First-principles data

According to r²SCAN+D3(BJ)-ATM, Al$_{3}$PSb$_{2}$ (P3m1, No. 156) has an average volume per atom of 26.0 Å³ per atom.
At the DFT (r2SCAN) level, HfSe (P6$_{3}$/mmc, No. 194) shows an average volume per atom of 19.2 Å³ per atom.
According to MS2, HfV2N3 (P-6m2) has an average volume per atom of 9.5 Å³ per atom.
According to DFT-PBEsol, BaLaCoO4 (I4mm) has an average volume per atom of 13.7 Å³ per atom.
According to DFT (r2SCAN), SnSSe (I212121) has an average volume per atom of 30.7 Å³ per atom.
According to SevenNet-0 (machine-learned potential), CsMgAgS$_{2}$ (Cmme, No. 67) has an average volume per atom of 28.6 Å³ per atom.
At the DFT (LDA) level, Na$_{2}$MoF$_{5}$ (P4/mmm, No. 123) (remark: not the ground state) shows an average volume per atom of 15.3 Å³ per atom.
At the DFT (r2SCAN) level, Ag$_{5}$Sn (C2, No. 5) shows an average volume per atom of 18.2 Å³ per atom.
According to MS0, BaCd$_{2}$C$_{3}$N$_{6}$ (C2/m, No. 12) has an average volume per atom of 15.3 Å³ per atom.
At the r²SCAN+SOC level, HfS (I41md) shows an average volume per atom of 17.1 Å³ per atom.
At the DFT (r2SCAN) level, MgZn$_{2}$O$_{3}$ (P3m1, No. 156) (+1% biaxial strain in the (0001) plane) shows an average volume per atom of 12.0 Å³ per atom.
At the AM05 level, Pb$_{2}$SnSeTe$_{2}$ (C2, No. 5) shows an average volume per atom of 31.2 Å³ per atom.
At the hybrid DFT (HSE06) level, Nb3ZrTi2N6 (P4/mmm) shows an average volume per atom of 10.4 Å³ per atom.
At the HSE06+D3(BJ) level, InSiS$_{3}$ (C2/m, No. 12) shows an average volume per atom of 21.0 Å³ per atom.
At the LAK level, NiAu$_{2}$Zn (Fm$\bar{3}$m, No. 225) shows an average volume per atom of 15.7 Å³ per atom.
According to SevenNet-l3i5 (machine-learned potential), Y$_{2}$CrN (R$\bar{3}$m, No. 166) (-1.5% biaxial strain in the (0001) plane) has an average volume per atom of 19.8 Å³ per atom.